Simulation summary

Task: estimate the r2SCAN+U result for triclinic FeMg₂O₆W in P1.
Answer: Vzz(Fe) 16.6 ×10²¹ V/m², EFG asymmetry parameter η at the Fe site 0.14, Vzz(W) 10.1 ×10²¹ V/m² and EFG asymmetry parameter η at the W site 0.54

Task: estimate the r2SCAN+rVV10 result for monoclinic AgNaS₅ in P2/c.
Answer: VB1–VB2 splitting 0.01 eV